Computed values

With r2SCAN+rVV10, we obtain for Ba2MnZrSe5 (Cmc21) (at 300 K) a median speed (heat carriers along the worst direction) of 1.4 km/s and a median lifetime (heat carriers along the worst direction) of 17 ps.
Calculations on Sr2CuO2Br2 (I4/mmm) (at 600 K) with r2SCAN+rVV10 yield a median speed (heat carriers along the worst direction) of 0.99 km/s and a median lifetime (heat carriers along the worst direction) of 3.2 ps.
With r2SCAN+rVV10, we obtain for ScSbSe3 (P2_1/m, no. 11) (at 600 K) a median speed (heat carriers along the worst direction) of 1.4 km/s and a median lifetime (heat carriers along the worst direction) of 54 ps.
With r2SCAN, we obtain for CsUO3F (P21/m) (at 300 K) a median speed (heat carriers along the worst direction) of 1.2 km/s and a median lifetime (heat carriers along the worst direction) of 7.4 ps.
Calculations on delta-gallium monoselenide (P6_3mc, no. 186) (at 300 K) with r2SCAN+rVV10 yield a median speed (heat carriers along the worst direction) of 1.2 km/s and a median lifetime (heat carriers along the worst direction) of 92 ps.
Calculations on YAlSe3 (Pm) (at 600 K) with r2SCAN+rVV10 yield a median speed (heat carriers along the best direction) of 1.4 km/s and a median lifetime (heat carriers along the best direction) of 2.2 ps.
Calculations on Mn4SiO7 (P6_3, no. 173) (at 300 K) with r2SCAN+U yield a median speed (heat carriers along the best direction) of 2.6 km/s and a median lifetime (heat carriers along the best direction) of 3.4 ps.
Calculations on CrTi2S6 (C2/m) (at 600 K) with r2SCAN+rVV10 yield a median speed (heat carriers along the worst direction) of 1.9 km/s and a median lifetime (heat carriers along the worst direction) of 9.9 ps.